crystal & space group & case & theory & remark & formation energy [eV per atom] & expt. \\
\hline
PbSiGe2 & P3m1, #156 & - & PBEsol & - & 0.27 & - \\
W3VS2Se6 & Pm, #6 & - & PBE & doubtful: it includes the strain energy of another functional's geometry & -0.60 & - \\
Ba3MgNb2O9 & P-3m1 & - & SevenNet-l3i5 (machine-learned potential) & - & -2.86 & - \\
rock-salt SiC & Fm-3m, #225 & - & PBEsol & doubtful: it includes the strain energy of another functional's geometry & 0.38 & SiC (phase not stated): formation enthalpy = -66.98 kJ/mol (298 K) \\
Pb4SnS3Te2 & I4mm, #107 & - & r2SCAN & - & -0.52 & - \\
CuAlMo2O8 & P2 & - & r2SCAN & - & -2.18 & - \\
ordered In0.75Ga0.25P & Pmmm, #47 & - & PBEsol & - & 0.18 & - \\
Pb3HgVP4 & P-43m, #215 & - & PET-MAD-S 1.6 (machine-learned potential) & - & 0.17 & - \\
PdCoSi2 & Pmc21, #26 & - & SevenNet-l3i5 (machine-learned potential) & - & -0.54 & - \\
TiNb2Mo3Co7 & R3m, #160 & - & PBE & doubtful & -0.14 & - \\
RuCo & R-3m & - & PBEsol & not the ground state & 0.19 & - \\
ordered Cd0.25Hg0.75S0.875Se0.125 & Cm, #8 & - & LAK & doubtful: it includes the strain energy of another functional's geometry & -0.25 & - \\
InGaAlAs3 & Cm, #8 & - & LDA & doubtful: it includes the strain energy of another functional's geometry & -0.29 & - \\
Hf3ZrN4 & Pm-3m & - & PBEsol & - & -1.91 & - \\
PbRu2SnO6 & P4/mmm, #123 & - & LDA & doubtful: the cell isn't fully relaxed & -1.29 & - \\
ZrVN2 & Imm2, #44 & - & revPBE & doubtful: it includes the strain energy of another functional's geometry & -0.98 & - \\
Ca2SnPBr3 & P4/mmm, #123 & - & PET-OMat-S (machine-learned potential) & - & -1.40 & - \\
CaLa2TiO6 & P21/c, #14 & - & LDA & doubtful: it includes the strain energy of another functional's geometry & -3.67 & - \\
infinite-layer SrFeO2 & P4/mmm & spins ferromagnetic & PBE & - & -1.94 & - \\
CaCd2S3 & Cmmm, #65 & - & SevenNet-l3i5 (machine-learned potential) & - & -0.83 & - \\
Pt3Au & Cmmm, #65 & - & PET-OMAD-S (machine-learned potential) & - & 0.04 & - \\
CuNbO3 & C2/m, #12 & - & SevenNet-0 (machine-learned potential) & - & -1.86 & - \\
La3LuO6 & P3m1, #156 & - & SevenNet-0 (machine-learned potential) & - & -3.47 & - \\
Al2NP & Pmn21, #31 & - & PET-OMat-S (machine-learned potential) & - & -0.78 & - \\